C12H18Cl4N2 (space group P-1, no. 2) by r²SCAN+rVV10 => energy of formation -0.18 eV per atom
SeBr2 (space group Fd-3m, no. 227) by r²SCAN+rVV10 => energy of formation 0.10 eV per atom
FeNbTe5 (space group P21/m, no. 11) by r²SCAN+rVV10 => energy of formation -0.27 eV per atom
Zr3N2 (space group P-3m1, no. 164) by r²SCAN => energy of formation -1.54 eV per atom
CoTe2O5 (space group Pbcn) by r²SCAN+U => energy of formation -1.21 eV per atom
BaRu2Sb2 (space group I4/mmm, no. 139) by r²SCAN+rVV10 => energy of formation -0.52 eV per atom
Y2RuSn2 (space group Ibam) by r²SCAN => energy of formation -0.61 eV per atom
C9H10NO12Tb (space group P-1, no. 2) by r²SCAN+rVV10 => energy of formation -1.09 eV per atom
Ca3Ag4Bi4 (space group Immm, no. 71) by r²SCAN+rVV10 => energy of formation -0.47 eV per atom
C13H13ClO5 (space group C2) by r²SCAN+rVV10 => energy of formation -0.36 eV per atom
LaZn3Ga3 (space group P21/m, no. 11) by r²SCAN => energy of formation -0.37 eV per atom
Ca2TiPt3Si4 (space group P-4m2, no. 115) by r²SCAN => energy of formation -0.94 eV per atom
La3Pd2In3 (space group P-62m, no. 189) by r²SCAN => energy of formation -0.78 eV per atom
Sr3TiTa2O9 (space group C2/m, no. 12) by r²SCAN+U => energy of formation -3.34 eV per atom
Nb6RhPt (space group Pm-3, no. 200) by r²SCAN => energy of formation -0.39 eV per atom
LiReO4 (space group P-1, no. 2) by r²SCAN => energy of formation -2.00 eV per atom [measured: LiReO4 (phase not stated): formation enthalpy -1060.4 kJ/mol (298.15 K)]
Nb12RuSn3 (space group Pmmm, no. 47) by r²SCAN => energy of formation -0.23 eV per atom
Ba2Ti6O11N2 (space group Cm) by r²SCAN => energy of formation -3.09 eV per atom
Sr2SeBr2F (space group Ibam) by r²SCAN+rVV10 => energy of formation -2.65 eV per atom
C8H7CuO2S (space group Pc, no. 7) by r²SCAN+rVV10 => energy of formation -0.22 eV per atom
Na4OsN3 (space group Cc, no. 9) by r²SCAN => energy of formation -0.22 eV per atom
Ni2TaIn (space group P4/mmm, no. 123) by r²SCAN => energy of formation -0.18 eV per atom
Ce2PmSmN4 (space group P2/m, no. 10) by r²SCAN => energy of formation -1.72 eV per atom
Sc6Pt13In4 (space group Im-3m) by r²SCAN => energy of formation -0.94 eV per atom